We ran hybrid DFT (HSE06) on Au substituting for Pb in CsPbInCl6 (P312) (1 in 6) (remark: doubtful: it includes the strain energy of another functional's geometry) and found that its substitution energy E_sub is 3.27 eV.